Computed values

crystal & symmetry & case & theory & result \\
\hline
rock-salt GeC & Fm-3m & substitutional N impurity at the C site, 1 out of 16 & DFT (r2SCAN) & density of states within about 0.4 eV of the Fermi level 0.286 states/eV per atom \\
MnPtSb & F-43m & neutral Sb interstitial, 24-atom cell & DFT (r2SCAN) & density of states within about 0.4 eV of the Fermi level 0.258 states/eV per atom; spin polarisation near the Fermi level 27.22 %; net spin moment of the cell 35.08 μB; largest spin moment on one atom 4.195 μB \\